Simulation summary

## NiCaN (space group P4_2/mmc, tetragonal), Cu_Ni defect, on 1 of 8 sublattice sites
DFT (LDA) results
remark: doubtful: it includes the strain energy of another functional's geometry
ΔE_sub: 0.74 eV

## Pb2K2Ge2O7 (space group P-3, trigonal), V_O^{×} defect (4-fold site), cell size N_atoms = 26
HISS results
computed largest energy gap near the Fermi level: 3.100 eV
computed HOMO-LUMO energy gap ΔE_HL: 3.100 eV

## GeSi7C7Sn (space group Pmm2, orthorhombic), F_i^{×} defect, cell size N_atoms = 32
DFT-PBEsol results
density of states within about 0.4 eV of the Fermi energy: 0.066 states/eV per atom

## NiV2Se4 (space group P-1)
DFT-r2SCAN results
unit cell dimension a: 3.395 Å
cell parameter along the b axis: 6.170 Å
c-axis lattice parameter: 6.680 Å
density: 6.569 g/cm³
mean nearest-neighbour distance: 2.443 Å
average distance from Ni to its 6 nearest neighbors: 2.491 Å

## TaNb2Ge2 (space group P4/mbm)
DFT-r2SCAN results
remark: doubtful: two programs disagree under PBEsol
optical extinction coefficient at a wavelength of 589 nm: 3.281

## CdAg2GeS4 (space group I-42m, tetragonal), (100) surface plane, thickness t = 11.2 Å
HSE12 results
ionization energy: 7.08 eV

## La4AsTe3 (space group R-3m), neutral La vacancy (next to 3 As and 3 Te), 32-atom cell, from the pure elements
DFT-HSE06 results
remark: doubtful: it includes the strain energy of another functional's geometry
E_form: 3.18 eV

## In5GaP3As3 (space group Pm), neutral Ga-on-P antisite (site 2 of 3), 24-atom cell, from the pure elements
PET-OMAD-S (machine-learned potential) results
E_form: 1.94 eV

## IrNaRb2Br6 (space group P-3m1, trigonal), (10-10) surface plane, thickness t = 19.1 Å
DFT-HSE06 results
mean nearest-neighbour distance: 2.744 Å
distance between the top and bottom atomic planes of the slab: 17.16 Å
shortest interatomic distance: 2.503 Å

## LaAcRb2Se4 (space group P2/m, monoclinic), Ba_La defect, on 1 of 4 sublattice sites
DFT-r2SCAN results
unit cell dimension a: 7.901 Å
cell parameter along the b axis: 4.572 Å
c-axis lattice parameter: 8.423 Å
mean dopant–neighbour distance over the 6 closest atoms: 3.265 Å
lattice volume change on a per-atom basis: 1.729 %

## Nb2Ta4C5 (space group C2/m, monoclinic), (110) surface plane, thickness t = 9.0 Å
DFT-PBEsol results
surface energy γ: 3.17 J m-2

## CdFr2Se2 (space group Ibam, orthorhombic), V_Cd^{×} defect, 30-atom supercell, referenced to the pure elements
DFT-HSE06 results
remark: doubtful: it includes the strain energy of another functional's geometry
E_form: 3.75 eV

## ordered W0.5Mo0.5S1.5Se0.5 (space group C2/m, monoclinic), 2D sheet, 1 monolayer
vdW-DF-cx results
computed electronic band gap: 1.63 eV

## GaIn2N3 (space group Cc)
DFT-r2SCAN results
V/N: 14.1 Å³ per atom

## AlGa2NP2 (space group Cm, monoclinic)
HISS results
computed largest energy gap near the Fermi level: 1.122 eV
computed HOMO-LUMO energy gap ΔE_HL: 1.122 eV

## Al2InAs3 (space group Cc, monoclinic), (010) surface plane, thickness t = 12.3 Å
DFT (LDA) results
remark: doubtful: it includes the strain energy of another functional's geometry
surface energy γ: 0.77 J m-2